formula; space group; system; functional; electron affinity [eV]
NaNiO2 (010); P21/c; 13.5 Å film; r2SCAN+rVV10; 3.82